Simulation summary

* hexagonal Ta4InSiC2 [P-6m2, no. 187]: r2SCAN mean Bader atomic volume of tantalum 13.6 Å3, mean Bader atomic volume of indium 22.1 Å3, mean Bader atomic volume of silicon 17.7 Å3, mean Bader atomic volume of carbon 11.3 Å3
* monoclinic GdYO2(OH)2 [Pm, no. 6]: r2SCAN mean Bader atomic volume of gadolinium 14.5 Å3, mean Bader atomic volume of yttrium 12.5 Å3, mean Bader atomic volume of oxygen 14.6 Å3, mean Bader atomic volume of hydrogen 2.6 Å3